First-principles data

Si: silicon with 1 F and 1 Sn added, and 3 Si removed, in charge state −1, structure 31ca30
functional: PBEsol
energy from the start: -0.77 eV

HfO2: monoclinic HfO2 with 1 Ag, 1 C, 1 O and 1 H added, in charge state +2, structure 830534
functional: PBEsol
energy from the start: -6.72 eV